Simulation summary

compound	symmetry	system	theory	remark	result
MgAl2O4 spinel	Fd-3m	interstitial H	r2SCAN with HSE06 band edges	a lower state may be missing	0–0 transition energy for hole capture starting from charge state -1 4.78 eV; Franck-Condon shift d<sub>FC</sub> for capture of a hole by a center of charge -1 1.57 eV; mean energy of the phonons coupled to hole capture by a centre of charge -1 77 meV; lower bound on the HR factor for hole capture at charge -1 20.3; classical barrier ΔE<sub>b</sub> for non-radiative hole capture in the -1 charge state 1.64 eV; PL band width W(300 K) for hole capture by the -1 state 0.86 eV
3R-molybdenum disulphide	R3m	zirconium incorporated on the molybdenum sublattice	DD-RSH-CAM	-	zero-phonon line (ZPL) for electron capture at q = -1 0.81 eV; structural relaxation energy after a defect of charge -1 captures an electron 0.02 eV; emission maximum assuming radiative electron capture by a center of charge -1 0.79 eV; spectral width of the emission at T = 300 K (e⁻ capture, initial q = -1) 0.08 eV
GaAl<sub>7</sub>N<sub>8</sub>	Cm	antimony incorporated on the aluminum sublattice, ordered alloy, Wyckoff position 4b, coordinated by 4 N at an average distance of 1.89 Å	DD-RSH-CAM	a charge may not be stable	0–0 transition energy for hole capture starting from charge state +1 3.75 eV; Franck-Condon shift d<sub>FC</sub> for capture of a hole by a center of charge +1 1.20 eV; mean energy of the phonons coupled to hole capture by a centre of charge +1 72 meV; lower bound on the HR factor for hole capture at charge +1 16.7; classical barrier ΔE<sub>b</sub> for non-radiative hole capture in the +1 charge state 1.35 eV; emission peak energy for radiative hole capture in charge state +1 2.55 eV
B-niobium(V) oxide	C2/c	silicon interstitial defect	DD-RSH-CAM	a lower state may be missing; a less sure level; this method missed its lab check on levels	0–0 transition energy for hole capture starting from charge state +3 3.77 eV; Franck-Condon shift d<sub>FC</sub> for capture of a hole by a center of charge +3 1.13 eV; mean energy of the phonons coupled to hole capture by a centre of charge +3 84 meV; lower bound on the HR factor for hole capture at charge +3 13.5; classical barrier ΔE<sub>b</sub> for non-radiative hole capture in the +3 charge state 1.54 eV; emission peak energy for radiative hole capture in charge state +3 2.64 eV
tetragonal rutile tin dioxide	-	germanium incorporated on the tin sublattice	r2SCAN with HSE06 band edges + a polaron self-interaction correction	-	zero-phonon line (ZPL) for electron capture at q = +1 2.50 eV; structural relaxation energy after a defect of charge +1 captures an electron 0.91 eV; average phonon energy for electron capture in charge state +1 55 meV; lower bound on the Huang–Rhys factor S for electron capture in charge state +1 16.6; configuration-coordinate crossing-point barrier for electron capture by the +1 charge state 0.70 eV; spectral width of the emission at T = 300 K (e⁻ capture, initial q = +1) 0.59 eV
YAl<sub>3</sub>N<sub>4</sub>	Cm	molybdenum incorporated on the yttrium sublattice, ordered alloy	r2SCAN with HSE06 band edges	-	0–0 transition energy for hole capture starting from charge state +1 2.03 eV; Franck-Condon shift d<sub>FC</sub> for capture of a hole by a center of charge +1 0.64 eV; mean energy of the phonons coupled to hole capture by a centre of charge +1 79 meV; lower bound on the HR factor for hole capture at charge +1 8.1; classical barrier ΔE<sub>b</sub> for non-radiative hole capture in the +1 charge state 0.74 eV; PL band width W(300 K) for hole capture by the +1 state 0.56 eV
ZrSiO4	I41/amd	Zn on Zr's site	r2SCAN with HSE06 band edges + a polaron self-interaction correction	a charge may not be stable	zero-phonon line (ZPL) for electron capture at q = -1 4.96 eV; structural relaxation energy after a defect of charge -1 captures an electron 1.13 eV; average phonon energy for electron capture in charge state -1 73 meV; lower bound on the Huang–Rhys factor S for electron capture in charge state -1 15.5; configuration-coordinate crossing-point barrier for electron capture by the -1 charge state 3.23 eV; spectral width of the emission at T = 300 K (e⁻ capture, initial q = -1) 0.72 eV
cubic boron phosphide	-	titanium interstitial defect	HSE06	a lower state may be missing; this method missed its lab check on levels	zero-phonon line (ZPL) for electron capture at q = +2 1.60 eV; structural relaxation energy after a defect of charge +2 captures an electron 0.09 eV; average phonon energy for electron capture in charge state +2 64 meV; lower bound on the Huang–Rhys factor S for electron capture in charge state +2 1.3; configuration-coordinate crossing-point barrier for electron capture by the +2 charge state 6.63 eV; emission maximum assuming radiative electron capture by a center of charge +2 1.51 eV
alpha-Al2O3	R-3c	interstitial W	DD-RSH-CAM	a lower state may be missing; the guest may have taken a host atom's site; this method missed its lab check on levels	zero-phonon line (ZPL) for electron capture at q = +4 5.82 eV; structural relaxation energy after a defect of charge +4 captures an electron 1.36 eV; average phonon energy for electron capture in charge state +4 98 meV; lower bound on the Huang–Rhys factor S for electron capture in charge state +4 14.0; configuration-coordinate crossing-point barrier for electron capture by the +4 charge state 3.64 eV; emission maximum assuming radiative electron capture by a center of charge +4 4.46 eV
HZO	Cmmm	titanium incorporated on the zirconium sublattice	HSE06	this method missed its lab check on levels	0–0 transition energy for hole capture starting from charge state -1 3.58 eV; Franck-Condon shift d<sub>FC</sub> for capture of a hole by a center of charge -1 1.20 eV; mean energy of the phonons coupled to hole capture by a centre of charge -1 75 meV; lower bound on the HR factor for hole capture at charge -1 15.9; classical barrier ΔE<sub>b</sub> for non-radiative hole capture in the -1 charge state 1.18 eV; emission peak energy for radiative hole capture in charge state -1 2.38 eV
B4C	Cm	interstitial N	HSE06	a lower state may be missing; this method missed its lab check on levels	zero-phonon line (ZPL) for electron capture at q = 0 2.65 eV; structural relaxation energy after a defect of charge 0 captures an electron 0.22 eV; average phonon energy for electron capture in charge state 0 112 meV; lower bound on the Huang–Rhys factor S for electron capture in charge state 0 2.0; configuration-coordinate crossing-point barrier for electron capture by the 0 charge state 6.74 eV; emission maximum assuming radiative electron capture by a center of charge 0 2.43 eV
sinoite (disilicon dinitride oxide)	-	titanium interstitial defect	HSE06	a lower state may be missing; this method missed its lab check on levels	0–0 transition energy for hole capture starting from charge state +1 3.76 eV; Franck-Condon shift d<sub>FC</sub> for capture of a hole by a center of charge +1 0.80 eV; mean energy of the phonons coupled to hole capture by a centre of charge +1 81 meV; lower bound on the HR factor for hole capture at charge +1 9.9; classical barrier ΔE<sub>b</sub> for non-radiative hole capture in the +1 charge state 2.73 eV; emission peak energy for radiative hole capture in charge state +1 2.96 eV
In3AlAs4	P-43m	interstitial W, an ordered alloy	r2SCAN+rVV10 with HSE06 band edges	a lower state may be missing	zero-phonon line (ZPL) for electron capture at q = +3 0.62 eV; structural relaxation energy after a defect of charge +3 captures an electron 0.40 eV
GeSi3	P-4m2	N on Ge's site, an ordered alloy	r2SCAN with HSE06 band edges	this method missed its lab check on levels	zero-phonon line (ZPL) for electron capture at q = +1 0.69 eV; structural relaxation energy after a defect of charge +1 captures an electron 0.45 eV; average phonon energy for electron capture in charge state +1 14 meV; lower bound on the Huang–Rhys factor S for electron capture in charge state +1 32.8; configuration-coordinate crossing-point barrier for electron capture by the +1 charge state 0.03 eV
InAl7N8	Cm	Er on In's site, an ordered alloy	r2SCAN with HSE06 band edges + a polaron self-interaction correction	-	zero-phonon line (ZPL) for electron capture at q = +1 4.00 eV; structural relaxation energy after a defect of charge +1 captures an electron 0.64 eV; average phonon energy for electron capture in charge state +1 69 meV; lower bound on the Huang–Rhys factor S for electron capture in charge state +1 9.2; configuration-coordinate crossing-point barrier for electron capture by the +1 charge state 4.43 eV; spectral width of the emission at T = 300 K (e⁻ capture, initial q = +1) 0.53 eV
cristobalite-like germanium diselenide	I-42d	phosphorus incorporated on the germanium sublattice	r2SCAN+rVV10 with HSE06 band edges	this method missed its lab check on levels	0–0 transition energy for hole capture starting from charge state -1 1.41 eV; Franck-Condon shift d<sub>FC</sub> for capture of a hole by a center of charge -1 0.51 eV; mean energy of the phonons coupled to hole capture by a centre of charge -1 18 meV; lower bound on the HR factor for hole capture at charge -1 27.7; classical barrier ΔE<sub>b</sub> for non-radiative hole capture in the -1 charge state 0.41 eV; PL band width W(300 K) for hole capture by the -1 state 0.39 eV
zinc telluride	-	arsenic incorporated on the zinc sublattice	r2SCAN+rVV10 with HSE06 band edges	a charge may not be stable	0–0 transition energy for hole capture starting from charge state 0 1.23 eV; Franck-Condon shift d<sub>FC</sub> for capture of a hole by a center of charge 0 0.66 eV; mean energy of the phonons coupled to hole capture by a centre of charge 0 10 meV; lower bound on the HR factor for hole capture at charge 0 69.6; classical barrier ΔE<sub>b</sub> for non-radiative hole capture in the 0 charge state 0.12 eV; PL band width W(300 K) for hole capture by the 0 state 0.44 eV
B-tantala	-	zinc incorporated on the tantalum sublattice	r2SCAN with HSE06 band edges	-	zero-phonon line (ZPL) for electron capture at q = +1 3.15 eV; structural relaxation energy after a defect of charge +1 captures an electron 2.79 eV; average phonon energy for electron capture in charge state +1 28 meV; lower bound on the Huang–Rhys factor S for electron capture in charge state +1 100.3; configuration-coordinate crossing-point barrier for electron capture by the +1 charge state 0.01 eV
gallium antimonide	-	molybdenum incorporated on the gallium sublattice	DD-RSH-CAM	an unsure finite-size correction	0–0 transition energy for hole capture starting from charge state -1 0.68 eV; Franck-Condon shift d<sub>FC</sub> for capture of a hole by a center of charge -1 0.14 eV; mean energy of the phonons coupled to hole capture by a centre of charge -1 18 meV; lower bound on the HR factor for hole capture at charge -1 7.6; classical barrier ΔE<sub>b</sub> for non-radiative hole capture in the -1 charge state 0.52 eV; emission peak energy for radiative hole capture in charge state -1 0.54 eV
ZnInGaO4	R3m	Pt on Zn's site	r2SCAN with HSE06 band edges	-	zero-phonon line (ZPL) for electron capture at q = +2 1.65 eV; structural relaxation energy after a defect of charge +2 captures an electron 1.00 eV; average phonon energy for electron capture in charge state +2 52 meV; configuration-coordinate crossing-point barrier for electron capture by the +2 charge state 0.11 eV; spectral width of the emission at T = 300 K (e⁻ capture, initial q = +2) 0.61 eV
monoclinic gallium(III) oxide	-	sulfur incorporated on the oxygen sublattice, 4i Wyckoff site, 3 Ga neighbours, mean distance 1.91 Å	r2SCAN with HSE06 band edges	-	zero-phonon line (ZPL) for electron capture at q = +2 2.48 eV; structural relaxation energy after a defect of charge +2 captures an electron 2.39 eV; average phonon energy for electron capture in charge state +2 34 meV; lower bound on the Huang–Rhys factor S for electron capture in charge state +2 70.3; configuration-coordinate crossing-point barrier for electron capture by the +2 charge state 0.00 eV
zinc-blende ZnSe	F-43m	Cu on Zn's site	HSE06	this method missed its lab check on levels	zero-phonon line (ZPL) for electron capture at q = 0 1.74 eV; structural relaxation energy after a defect of charge 0 captures an electron 0.20 eV; average phonon energy for electron capture in charge state 0 24 meV; lower bound on the Huang–Rhys factor S for electron capture in charge state 0 8.3; configuration-coordinate crossing-point barrier for electron capture by the 0 charge state 2.94 eV; emission maximum assuming radiative electron capture by a center of charge 0 1.54 eV
magnesium oxide	-	chlorine interstitial defect	r2SCAN with HSE06 band edges	a lower state may be missing	0–0 transition energy for hole capture starting from charge state -1 4.36 eV; Franck-Condon shift d<sub>FC</sub> for capture of a hole by a center of charge -1 2.07 eV; mean energy of the phonons coupled to hole capture by a centre of charge -1 38 meV; lower bound on the HR factor for hole capture at charge -1 55.0; classical barrier ΔE<sub>b</sub> for non-radiative hole capture in the -1 charge state 0.64 eV; PL band width W(300 K) for hole capture by the -1 state 0.83 eV
gallium nitride	-	platinum incorporated on the gallium sublattice	DD-RSH-CAM	-	zero-phonon line (ZPL) for electron capture at q = +1 2.46 eV; structural relaxation energy after a defect of charge +1 captures an electron 0.59 eV; average phonon energy for electron capture in charge state +1 76 meV; lower bound on the Huang–Rhys factor S for electron capture in charge state +1 7.7; configuration-coordinate crossing-point barrier for electron capture by the +1 charge state 1.50 eV; emission maximum assuming radiative electron capture by a center of charge +1 1.87 eV
3C-SiC	F-43m	Fe on C's site	HSE06	this method missed its lab check on levels	0–0 transition energy for hole capture starting from charge state +1 1.16 eV; Franck-Condon shift d<sub>FC</sub> for capture of a hole by a center of charge +1 0.51 eV; mean energy of the phonons coupled to hole capture by a centre of charge +1 64 meV; lower bound on the HR factor for hole capture at charge +1 7.9; classical barrier ΔE<sub>b</sub> for non-radiative hole capture in the +1 charge state 0.21 eV; emission peak energy for radiative hole capture in charge state +1 0.65 eV
2H-WSe2	P63/mmc	H on Se's site	r2SCAN+rVV10 with HSE06 band edges	this method missed its lab check on levels	0–0 transition energy for hole capture starting from charge state -1 1.03 eV; Franck-Condon shift d<sub>FC</sub> for capture of a hole by a center of charge -1 0.19 eV; mean energy of the phonons coupled to hole capture by a centre of charge -1 58 meV; classical barrier ΔE<sub>b</sub> for non-radiative hole capture in the -1 charge state 0.93 eV; PL band width W(300 K) for hole capture by the -1 state 0.28 eV
rhombohedral lithium niobate	R3c	zirconium incorporated on the lithium sublattice	HSE06	-	0–0 transition energy for hole capture starting from charge state +2 4.37 eV; Franck-Condon shift d<sub>FC</sub> for capture of a hole by a center of charge +2 0.58 eV; mean energy of the phonons coupled to hole capture by a centre of charge +2 87 meV; lower bound on the HR factor for hole capture at charge +2 6.8; classical barrier ΔE<sub>b</sub> for non-radiative hole capture in the +2 charge state 6.14 eV; emission peak energy for radiative hole capture in charge state +2 3.79 eV
ScAl<sub>7</sub>N<sub>8</sub>	Cm	silicon incorporated on the nitrogen sublattice, ordered-alloy cell, site 2a, Al coordination number 4, mean interatomic distance to these Al atoms 1.94 Å	r2SCAN with HSE06 band edges	this method missed its lab check on levels	0–0 transition energy for hole capture starting from charge state -1 2.87 eV; Franck-Condon shift d<sub>FC</sub> for capture of a hole by a center of charge -1 0.68 eV; mean energy of the phonons coupled to hole capture by a centre of charge -1 69 meV; lower bound on the HR factor for hole capture at charge -1 9.8; classical barrier ΔE<sub>b</sub> for non-radiative hole capture in the -1 charge state 1.79 eV; PL band width W(300 K) for hole capture by the -1 state 0.55 eV
aluminum nitride	-	tantalum incorporated on the aluminum sublattice	r2SCAN with HSE06 band edges	-	0–0 transition energy for hole capture starting from charge state +1 3.44 eV; Franck-Condon shift d<sub>FC</sub> for capture of a hole by a center of charge +1 0.83 eV; mean energy of the phonons coupled to hole capture by a centre of charge +1 86 meV; lower bound on the HR factor for hole capture at charge +1 9.6; classical barrier ΔE<sub>b</sub> for non-radiative hole capture in the +1 charge state 2.07 eV; PL band width W(300 K) for hole capture by the +1 state 0.65 eV
BN	F-43m	interstitial Ru	HSE06	a lower state may be missing; a charge may not be stable; this method missed its lab check on levels	0–0 transition energy for hole capture starting from charge state +1 3.63 eV; Franck-Condon shift d<sub>FC</sub> for capture of a hole by a center of charge +1 0.74 eV; mean energy of the phonons coupled to hole capture by a centre of charge +1 112 meV; lower bound on the HR factor for hole capture at charge +1 6.7; classical barrier ΔE<sub>b</sub> for non-radiative hole capture in the +1 charge state 2.80 eV; emission peak energy for radiative hole capture in charge state +1 2.88 eV
zinc-blende GeSi	F-43m	palladium incorporated on the silicon sublattice	HSE06	-	0–0 transition energy for hole capture starting from charge state -1 0.76 eV
aluminum arsenide	-	zirconium incorporated on the aluminum sublattice	r2SCAN with HSE06 band edges + a polaron self-interaction correction	this method missed its lab check on levels	0–0 transition energy for hole capture starting from charge state 0 1.45 eV; Franck-Condon shift d<sub>FC</sub> for capture of a hole by a center of charge 0 0.12 eV; PL band width W(300 K) for hole capture by the 0 state 0.19 eV